Calculated properties

## Zr2TaNbN4 (space group P-6m2)
PW91 results
formation energy: -1.41 eV per atom

## WMo2Pt (space group P4/mmm)
DFT (PBEsol) results
formation energy: -0.08 eV per atom